First-principles data

| crystal | space group | case | theory | remark | result |
|---|---|---|---|---|---|
| tetragonal ZnCd₂SeTe₂ | I-4m2, tetragonal | +3.6% shear strain between [001] and [100] | LDA | - | ΔE vs. the undeformed cell 2.993 meV atom⁻¹; stress in shear 0.920 GPa |
| monoclinic I₂Br | C2, monoclinic | +3% uniaxial strain along [010], other dimensions held | rVV10 | - | ΔE vs. the undeformed cell 1.601 meV atom⁻¹; uniaxial normal stress (compression negative) 0.410 GPa |
| trigonal ordered Hf₀.₈Ti₀.₂S₁.₂Se₀.₈ | P3m1, trigonal | +0.5% uniaxial strain along [1-100] | r²SCAN+D3(BJ) | - | ΔE vs. the undeformed cell 0.237 meV atom⁻¹; uniaxial normal stress (compression negative) 0.654 GPa |
| trigonal ThNa₂P₂ | P-3m1, trigonal | +4.5% uniaxial strain along [0001] | LDA+SOC | - | ΔE vs. the undeformed cell 6.863 meV atom⁻¹; uniaxial normal stress (compression negative) 2.055 GPa |
| rhombohedral AlInO₃ | R3m, rhombohedral | +0.5% uniaxial strain along [11-20] | GGA-PBEsol | - | ΔE vs. the undeformed cell 0.151 meV atom⁻¹; uniaxial normal stress (compression negative) 1.011 GPa |
| Ba2HfZrO6 | Fm-3m | -2% biaxial strain in the (001) plane | BEEF-vdW | - | ΔE vs. the undeformed cell 13.86 meV atom⁻¹; ⟨σ∥⟩ (tension positive) -7.446 GPa |
| tetragonal ordered Hg₀.₂Zn₀.₈S | I-4, tetragonal | +1.6% biaxial strain in the (001) plane, other dimensions held | r²SCAN | - | ΔE vs. the undeformed cell 5.119 meV atom⁻¹; ⟨σ∥⟩ (tension positive) 2.391 GPa |
| rhombohedral ordered In₁.₅Ga₀.₅S₁.₅Se₁.₅ | R3, rhombohedral | -2% biaxial strain in the (0001) plane | LDA | - | ΔE vs. the undeformed cell 8.755 meV atom⁻¹; ⟨σ∥⟩ (tension positive) -3.167 GPa |
| orthorhombic SnWO₄ | - | +1.5% biaxial strain in the (001) plane, other dimensions held | GGA-PBEsol | - | ΔE vs. the undeformed cell 3.598 meV atom⁻¹; ⟨σ∥⟩ (tension positive) 2.623 GPa |
| 1T-titanium disulfide | P-3m1, trigonal | +2.4% shear strain between [1-100] and [11-20] | HSE06+D3(BJ) | - | ΔE vs. the undeformed cell 2.306 meV atom⁻¹; stress in shear 1.713 GPa |
| TlSbTeO6 | P312 | +2% biaxial strain in the (0001) plane, other dimensions held | MACE-MPA-0 (machine-learned potential) | - | ΔE vs. the undeformed cell 9.792 meV atom⁻¹; ⟨σ∥⟩ (tension positive) 4.365 GPa |
| monoclinic NbLa₂LiO₆ | P2₁/c, monoclinic | -1% biaxial strain in the (001) plane | GGA-PBEsol | - | ΔE vs. the undeformed cell 1.323 meV atom⁻¹; ⟨σ∥⟩ (tension positive) -1.697 GPa |
| Ga2Sb | P63/mmc | +2.4% uniaxial strain along [0001], other dimensions held | SCAN | doubtful | ΔE vs. the undeformed cell 3.265 meV atom⁻¹ |
| monoclinic ordered In₀.₇₅Ga₀.₂₅As₀.₇₅Sb₀.₂₅ | Pm, monoclinic | +1.5% uniaxial strain along [001], other dimensions held | HSE | - | ΔE vs. the undeformed cell 2.044 meV atom⁻¹; uniaxial normal stress (compression negative) 1.506 GPa |
| Sn2GeSi5 | P-42m | +4.5% uniaxial strain along [110], other dimensions held | PET-MAD-S 1.6 (machine-learned potential) | - | ΔE vs. the undeformed cell 17.99 meV atom⁻¹; uniaxial normal stress (compression negative) 5.293 GPa |
| Mg2Hg2ZnS5 | R3m | -2.25% biaxial strain in the (11-20) plane, other dimensions held | r²SCAN | - | ΔE vs. the undeformed cell 10.80 meV atom⁻¹; ⟨σ∥⟩ (tension positive) -3.442 GPa |